First-principles data

BaH(BH4) (space group P6_3mc)
functional: r2SCAN
E_f: -0.5 eV/atom

KZnSb (space group P-6m2)
functional: HSE06
calculated band gap: 1.2 eV

NbSe2Br2 (space group C2/m)
functional: r2SCAN+D4
avg. intralayer electron eff. mass: 1.05 m_e

KBiSe2 (space group R-3m)
functional: r2SCAN
r2SCAN electronic dielectric constant: 8.17

BaLaAgTe3 (space group Cmcm)
functional: r2SCAN
total magnetic moment per atom: 0.0 μB/atom

LaBr4O2(ClO2) (space group P-1)
functional: r2SCAN+rVV10
total magnetic moment per atom: 0.0 μB/atom

rhombohedral calcium uranate, temperature: 300
functional: Boltzmann equation in PBEsol
average lattice thermal conductivity at 300 K (PBEsol): 9.80 W m⁻¹ K⁻¹

barium squarate (space group I4/mcm)
functional: HSE06
calculated lowest direct bandgap: 4.28 eV
mass density: 3.25 g/cm3
energy relative to the most stable decomposition products: 318 meV atom⁻¹